We ran PET-OMat-S (machine-learned potential) on Zr2VSb [P4/mmm] and found that its GH is 38.53 GPa, its Hill Young's modulus EH is 103.5 GPa, its single-crystal elastic constant C11 is 165.1 GPa, its single-crystal elastic constant C12 is 93.07 GPa, its single-crystal elastic constant C13 is 68.49 GPa and its single-crystal elastic constant C33 is 198.1 GPa.

When CSe2 [P42/mnm] is calculated with r2SCAN+D3(BJ), the GH is 2.10 GPa, the Hill Young's modulus EH is 5.57 GPa, the single-crystal elastic constant C11 is 6.26 GPa, the single-crystal elastic constant C12 is 4.07 GPa and the single-crystal elastic constant C13 is 5.50 GPa.

When ZrPt3 [I4/mmm] is calculated with SevenNet-0 (machine-learned potential), the GH is 39.52 GPa, the Hill Young's modulus EH is 111.5 GPa, the single-crystal elastic constant C11 is 258.1 GPa, the single-crystal elastic constant C12 is 211.8 GPa, the single-crystal elastic constant C13 is 177.3 GPa and the single-crystal elastic constant C33 is 239.0 GPa.

When Hg2S2SeZn [Cmc21] is calculated with Stillinger-Weber (force field), the GH is 25.93 GPa, the Hill Young's modulus EH is 69.12 GPa, the polycrystalline Poisson's ratio ν (Hill average) is 0.333, the vL (polycrystal) is 3.863 km s⁻¹, the vt (polycrystal) is 1.933 km s⁻¹ and the ΘD (elastic) is 222.8 K.

We ran PET-OMat-S (machine-learned potential) on Co2FePd [P3m1] and found that its GH is 44.97 GPa, its Hill Young's modulus EH is 122.2 GPa, its single-crystal elastic constant C11 is 228.8 GPa, its single-crystal elastic constant C12 is 117.7 GPa, its single-crystal elastic constant C13 is 80.03 GPa and its single-crystal elastic constant C33 is 278.9 GPa.

We ran PET-OMAD-S (machine-learned potential) on L12 Pd3Sn [Pm-3m] and found that its GH is 63.54 GPa, its Hill Young's modulus EH is 169.4 GPa, its single-crystal elastic constant C11 is 235.3 GPa, its single-crystal elastic constant C12 is 136.1 GPa, its single-crystal elastic constant C44 is 75.03 GPa and its polycrystalline Poisson's ratio ν (Hill average) is 0.333.

We ran PET-OMat-S (machine-learned potential) on Au2CoGa2 [P3m1] and found that its GH is 23.52 GPa, its Hill Young's modulus EH is 65.61 GPa, its single-crystal elastic constant C11 is 134.6 GPa, its single-crystal elastic constant C12 is 94.81 GPa, its single-crystal elastic constant C13 is 79.27 GPa and its single-crystal elastic constant C33 is 159.7 GPa.

We ran PET-MAD-S 1.6+D3(BJ) (machine-learned potential) on AtCN [R3m] and found that its GH is 11.73 GPa, its Hill Young's modulus EH is 29.86 GPa, its single-crystal elastic constant C11 is 10.20 GPa, its single-crystal elastic constant C12 is 2.78 GPa, its single-crystal elastic constant C13 is 5.31 GPa and its single-crystal elastic constant C33 is 287.8 GPa.